formula  system  theory  remark  result
fcc NiH  DFT-r2SCAN optimised crystal structure  PBEsol + Boltzmann transport with a constant relaxation time  the same calculation in r2SCAN missed its lab check on Hall coefficients for a constant mean free path  ordinary Hall coefficient for ω_cτ ≪ 1 at 295 K (R_H < 0 for electrons) -0.806 ×10⁻¹⁰ m³/C
argutite (GeO₂)  In-on-Ge substitution (InGe)  HSE  not checked against measurements  photoluminescence linewidth at 300 K for recombination of a conduction-band electron with the defect in charge state 0 0.71 eV
gaseous BEt2  name: diethylboron  r2SCAN-D4//ωB97X-D3(BJ)  not checked against measurements  vertical ionisation energy (VIE) 7.20 eV; EA_vert -0.09 eV; AEA 0.08 eV; VDE (anion) 0.27 eV
one H2 molecule on free-standing monolayer h-BN with a single N vacancy  the relaxed defect's two sides differ, and one is called the upper, in its physisorption well on the upper side  HSE06-D3(BJ) on r2SCAN+rVV10 geometries  the molecule can also react with the sheet  total magnetic moment 1 μB; theoretical E_gap(Γ) for a sheet supercell of 71 atoms 1.83 eV
amorphous InGaZnO4 of low density (5.24 g/cm³)  O atom (bonded to 1 In, 1 Ga and 1 Zn; 2.00 Å from the defect) at an O vacancy holding two H (charge +2; as one H on metal and a hydroxyl; the missing O was bonded to 1 In, 1 Ga and 1 Zn; nearest metals Ga at 1.6 Å, Zn at 2.0 Å, Zn at 3.0 Å, In at 3.0 Å and In at 3.6 Å)  LAK on r2SCAN geometries  such values missed their lab check; a learned potential made the glass  C_Q(¹⁷O) 3.65 MHz
In₂O₃ (amorphous)  O atom (bonded to 3 In at 2.05 to 2.19 Å), quenched, defect-free, sample ID 2  r²SCAN  such values missed their lab check; a learned potential made the glass  C_Q(¹⁷O) 3.05 MHz; EFG asymmetry parameter η 0.84
dissociation of adsorbed CH₃CH₂OH into adsorbed CH₃CH₂O and H on F-precovered Ir(111) (11.6 F atoms per nm²)  supercell area of 1.03 nm²  optB88-vdW//rev-vdW-DF2  the same calculation in rev-vdW-DF2 missed its lab check on clean surfaces' barriers; any barrier to entering the layer is left out  TS energy vs. gas-phase reactant -0.61 eV
gas-phase dissociative electron attachment e⁻ + NHEt → C2H5⁻ + NH  parent molecule: ethylaminyl radical  r2SCAN-D4//ωB97X-D3(BJ)  not checked against measurements  thermodynamic threshold (T = 0 K) 3.66 eV